Calculated properties

Formula & Symmetry & Functional & Calculated smallest direct gap [eV] \\
\hline
Ti₂ScKO₆ & Pmm2, no. 25 & PBE0 & 5.624 \\